Calculated properties

r2SCAN predicts that La2Zn2Sn [Cmmm] has an imaginary part of the interband dielectric function at 3 eV of 13 and an imaginary part of the interband dielectric function at 5 eV of 8.2.